{"compound": "tetragonal CuCl", "space_group": "P4₂/ncm", "system": "sheet, 2 ML", "method": "PBE+D3(BJ)", "computed band gap [eV]": 2.35, "lab value": "bulk CuCl (F-43m): band gap 3.4 eV (direct)"}
{"compound": "tetragonal YNi₂B₂C(1 0 0) slab", "space_group": "I4/mmm", "system": "d_slab = 7.0 Å", "method": "DFT (PBEsol)", "density of states within about 0.2 eV of the Fermi level [states/eV per atom]": 0.487}